Compound	Symmetry	Method	Electron mass (at 5° from the normal to the ab plane) [m_e]	Electron mass (along b) [m_e]	Electron mass (at 5° from a) [m_e]
FeAgLaCaO<sub>6</sub>	Pc	r2SCAN+U	1.1	4.3	8.7